Simulation summary

SiCl4 in I-43m, at 0.5 GPa; MN15-L; theoretical band gap 5.5 eV
TiO2 in P3121; HSEsol; theoretical minimum direct band gap 5.137 eV; vs observed: TiO2 (anatase, I41/amd): smallest direct gap = 3.5 eV
CdAl₄Sb₄S in No. 160; HSE06 hybrid DFT; theoretical band gap 1.3 eV
SrCu₂SiS₄ in No. 112, at 3 GPa; HSE06 hybrid DFT; a-axis length 5.379 Å; c-axis length 11.41 Å; calculated density 3.732 g cm⁻³; mean NN distance 2.265 Å; shortest center-to-vertex distance in the Sr coordination polyhedron 2.763 Å; first-shell Sr bond distance (max.) 2.763 Å; vs observed: SrCu2SiS4 (phase not stated) at ambient pressure: density = 3.825 g/cm³ (X-ray density, trigonal)
K8NaLi3Sb4 in Imm2; r2SCAN meta-GGA; V/N 35 Å³ per atom
Zr₂TiNi₂Si₃ in No. 36; r2SCAN meta-GGA; density of states within about 0.4 eV of the Fermi energy 0.546 states/eV per atom
Na₃VTe₄ in No. 160; MACE-MPA-0+D3(BJ) (machine-learned potential); softest optical mode frequency at q = 0 (negative if unstable) 46.66 cm^-1
TaNb₂Mo₂W₆ in No. 8; WC; density of states within about 0.4 eV of the Fermi energy 0.454 states/eV per atom
rhombohedral Bi in No. 166, +0.75% shear strain between [1-100] and [11-20]; r2SCAN meta-GGA; energy difference ΔE with respect to the unstrained lattice 0.113 meV per atom; shearing stress 0.144 GPa
YIn4 in P21/m; PET-OMat-S (machine-learned potential); B_0 46 GPa
RbLiWO₄ in No. 173; DFT (PBEsol) (remark: without LO-TO splitting); maximum zone-center phonon frequency (no LO-TO splitting) 947 cm^-1
CaAgZnSi₂ in No. 22, F222 order; SevenNet-l3i5 (machine-learned potential); Hill-averaged shear modulus G_H 26.76 GPa; Hill-averaged Young's modulus 71.37 GPa; highest phonon frequency at q = 0 for the cell used in the calculation 448.6 cm^-1; ΔE vs. I4̄m2 order 4.081 meV per atom; Poisson's ratio from the Hill-averaged bulk and shear moduli 0.334; speed of sound (longitudinal, polycrystalline) 4.734 km s⁻¹